With r2SCAN, we obtain for the (100) surface of orthorhombic Th2S3 in Pnma, no. 62 (remark: perhaps lowered by a distortion) a γ_surf of 0.86 J m⁻².

Calculations on the (111) surface of ZnCr2O4 in Fd-3m with r2SCAN yield a γ_surf of 2.13 J m⁻².

With r2SCAN, we obtain for the (100) surface of Hf4C3N in I4/mmm a γ_surf of 1.77 J m⁻².

Calculations on the (110) surface of Pd3Sn2Sb in Cmcm with RPBE yield a γ_surf of 0.68 J m⁻².

With r2SCAN+rVV10, we obtain for the (10-10) surface of trigonal Mg4Bi2O9 in P-3c1, no. 165 a γ_surf of 1.54 J m⁻².

With r2SCAN, we obtain for the (001) surface of monoclinic InRb2Ge4As7 in Cm, no. 8 (remark: perhaps lowered by a distortion) a γ_surf of 0.23 J m⁻².

With r2SCAN, we obtain for the (211) surface of Ti6ZnSb in Pm-3 a γ_surf of 1.68 J m⁻².

With r2SCAN+rVV10, we obtain for the (001) surface of Ti2CuIn in P4/mmm a γ_surf of 1.99 J m⁻².

Calculations on the (10-10) surface of Y3Pd4 in R-3 with r2SCAN yield a γ_surf of 1.23 J m⁻².

With r2SCAN, we obtain for the (021) surface of orthorhombic Cu5K2Te5 in Cmcm, no. 63 a γ_surf of 0.24 J m⁻².

Calculations on the (20-1) surface of MnGe2Se4 in C2/m with r2SCAN+rVV10 yield a γ_surf of 0.33 J m⁻².

Calculations on the (001) surface of tetragonal Zr2Si in I4/mcm, no. 140 with r2SCAN+rVV10 yield a γ_surf of 2.34 J m⁻².

With r2SCAN+rVV10, we obtain for the (001) surface of tetragonal Mo2ThGe2C in P4/mbm, no. 127 a γ_surf of 1.81 J m⁻².

With r2SCAN, we obtain for the (100) surface of orthorhombic TlPd2 in Pnma, no. 62 a γ_surf of 0.99 J m⁻².

With r2SCAN, we obtain for the (130) surface of orthorhombic Ti2CaO5 in Pbam, no. 55 a γ_surf of 1.15 J m⁻².

With r2SCAN, we obtain for the (10-17) surface of rhombohedral Hf8C4N in R-3m, no. 166 a γ_surf of 2.23 J m⁻².